Calculations on pyridine adsorbed on GaN(0001), with OH on three in four of the top Ga atoms and H2O on the rest (coverage 0.95 × 10¹⁴ cm⁻², molecular state) with ωB97M-V//r²SCAN+rVV10 (remark: not checked against measurements; the slab has an unscreened polarization field; the surface is metastable, as it has a lower form) yield an energy of adsorption, negative when adsorption is favorable of -0.67 eV.
Calculations on substitutional barium on the silicon site in 3C-SiC (q = +2, spin state 2S = 4) with PBEsol (partly with r²SCAN force constants) + T-matrix (remark: not checked against measurements; the defect's scattering is probably a little low; a weak resonance can come from the cell's size; leaves out scattering by the defect's spin or reorientation) yield a phonon frequency at the scattering resonance of 2.9 THz.
Calculations on the gas-phase ion-pair formation e⁻ + Zn(allyl)Me → ZnMe⁺ + allyl⁻ + e⁻ with r²SCAN-D4//ωB97X-D3(BJ) (remark: not checked against measurements) yield a 0 K thermochemical threshold energy of 9.30 eV.
With optB88-vdW//rev-vdW-DF2, we obtain for the dissociation of Mo(CO)2* into Mo(CO)* and CO* on Mo/N-terminated β-Mo2N(001) (remark: this method puts whole depositions too far uphill; the surface itself rearranges) an energy of reaction with all species adsorbed separately of 0.82 eV.
Calculations on polar orthorhombic ZrO2 with both Si substitution (6.25% of cation sites) and uncompensated O-site vacancies (3.12% of O sites) (0 GPa, Zr30Si2O62 quasirandom supercell, single configuration) with DFT (PBEsol) (remark: not checked against measurements) yield a Hill average of the bulk modulus, K_H of 195 GPa and an arithmetic mean of the Voigt and Reuss shear moduli of 84 GPa.
Calculations on a zinc–carbon defect pair (Zn(Si)–C(i)) in diamond cubic Si [Fd-3m] (charge -1, spin 1/2, about C2v symmetry, nucleus: Zn with 1 C at 1.94 Å and 2 Si at 2.29 Å, part of the defect, 1.94 Å from the atom with the most spin) with DD-PBE0 on HSE06 geometries (remark: a lower, rearranged state exists) yield a ⁶⁷Zn quadrupolar coupling constant C_Q of 69.7 MHz and an atomic spin population (Voronoi partitioning) of 0.013 electrons.
With r2SCAN meta-GGA, we obtain for an extra Mo atom in OSG (SiCOH) with a CH3:Si ratio of 1:3 (for q = 0, averaged over cells with only the lowest-energy site of each counted) (remark: not checked against measurements; the glass is a bond-switching model) an insertion energy relative to bulk Mo of 4.82 eV and a solution energy relative to a free molybdenum atom of -0.80 eV.
With rev-vdW-DF2//r²SCAN+rVV10, we obtain for trimethyl(pyrrolidino)silane adsorbed on β-Si3N4(0001) with 6.0 F and 6.0 NH per nm² (coverage 0.67 × 10¹⁴ cm⁻², molecular state) (remark: not checked against measurements) an energy of adsorption, negative when adsorption is favorable of -0.48 eV.
Calculations on gaseous MoCl4Br⁺ (singlet, cation of: bromotetrachloromolybdenum) with B2GP-PLYP-D3(BJ)//ωB97X-D3(BJ) yield a singlet–triplet splitting ΔE_ST (triplet minus singlet, no ZPE) of 0.97 eV.
Calculations on an interstitial carbon atom in Al3Zr [I4/mmm] (D0_23 structure) with LAK + defect scattering theory (remark: not checked against measurements) yield a direction-averaged residual resistivity per atomic percent in the dilute limit of 12.9 μΩ cm per at.%.
Calculations on substitutional germanium on the tantalum site in B-Ta2O5 with r²SCAN with HSE06 band edges (remark: the carriers may be the host's own; a charge may not be stable; the host's gap is unsure; the carriers probably lie mostly on the host's atoms; this method missed its lab check) yield an E(+1/0) - E_VBM of 0.55 eV and a donor ionization energy (+1/0) of 4.19 eV.
With rev-vdW-DF2, we obtain for one antimony atom incorporated in MnP-type RhSi at the silicon lattice site 4.2 Å below the (011) surface terminated by silicon (b < a < c setting) (remark: this method missed its lab check on pure metals) a ΔE_sub (Sb from SbH3(g) − 3/2 H2(g), Si to Si(s)) of -0.11 eV.